First-principles data

[r²SCAN+U+rVV10] Cu(BF4)F [P-1, No. 2] (remark: without LO-TO splitting): highest optical phonon frequency at Γ = 1103 cm-1
[PBEsol+U] Ca2MnO4 [I41/acd, No. 142] (remark: without LO-TO splitting): highest optical phonon frequency at Γ = 810 cm-1
[HSE06 hybrid DFT] GeB2As4O11 [C2, No. 5] (remark: without LO-TO splitting): highest optical phonon frequency at Γ = 1392 cm-1
[r²SCANh] CsCdAlP2 [Cccm] (remark: without LO-TO splitting): highest optical phonon frequency at Γ = 417 cm-1
[r²SCANh] GaAl3P2S3 [P21, No. 4] (remark: without LO-TO splitting): highest optical phonon frequency at Γ = 519 cm-1
[r2SCAN meta-GGA] Li4Al3Ti3Nb5O25 [Cm, No. 8] (remark: without LO-TO splitting): highest optical phonon frequency at Γ = 1014 cm-1
[r2SCAN meta-GGA] BeGaHfN3 [Cc, No. 9] (remark: without LO-TO splitting): highest optical phonon frequency at Γ = 717 cm-1
[r²SCAN+rVV10] NaSnBr3 [R3c, No. 161] (remark: without LO-TO splitting): highest optical phonon frequency at Γ = 177 cm-1